First-principles data

Compound & Space group & Case & Theory & Remark & Result \\
\hline
Heusler Co$_{2}$MnGa & Fm-3m & substitutional iron impurity at the cobalt site (Fe$_{Co}$), 1/16 substitution & PBEsol & doubtful & near-Fermi-level density of states (DOS, window half-width ≈ 0.4 eV) 0.705 states/eV per atom; DOS spin polarization near E$_{F}$ 62.00 %; net spin magnetic moment per cell 31.51 μB; highest spin magnetic moment among all atomic sites 2.658 μB \\
TiIr$_{2}$Ga & I4/mmm & (100) surface, film 4.1 angstroms in thickness & PBEsol & - & near-Fermi-level density of states (DOS, window half-width ≈ 0.2 eV) 0.502 states/eV per atom \\
LiTlSe2 & I-42d & (110) surface, 6.3 Å film & PBEsol & - & surface energy γ 0.36 J/m² \\
tetragonal AgGaS$_{2}$ & - & substitutional ruthenium impurity at the gallium site (Ru$_{Ga}$), 1/10 substitution & MACE-MPA-0 (machine-learned potential) & - & substitutional energy 2.50 eV \\
Sc$_{4}$CS$_{3}$ & I4/mmm & - & PET-OMat-S (machine-learned potential) & - & Hill-averaged shear modulus G$_{H}$ 69.03 GPa; VRH Young's modulus 169.2 GPa; stiffness matrix element C11 248.2 GPa; stiffness matrix element C12 37.76 GPa; stiffness matrix element C13 39.58 GPa; stiffness matrix element C33 199.5 GPa \\
HfV8Mo2W & P3m1 & - & PET-OMat-S (machine-learned potential) & - & bulk modulus 189 GPa \\
O$_{2}$I & P2$_{1}$/c & neutral iodine vacancy defect (Vac$_{I}$) (4-fold site), O-rich limit, 24-atom supercell & r2SCAN+D3(BJ) & doubtful & formation enthalpy 0.92 eV \\
TbVO$_{4}$ & I4$_{1}$/amd & - & PBEsol & doubtful: the run may have ended in a false, metastable or unconverged electronic or spin state & formation enthalpy -3.04 eV/atom \\